methylated amorphous SiO2 (a model of SiOCH), with 2.8 Si-CH3 and 1.4 OH per nm², reaction AcOH → OAc* + H* (by O-H scission, opening one of the surface's Si-O bonds; AcOH = acetic acid), 1.45 nm² cell; r2SCAN+rVV10 (remark: this method missed its lab check on barriers; a lower, reacted state exists; one patch of a glass that a learned potential made; the slab may have a lower form); reaction barrier from the adsorbed state: 1.55 eV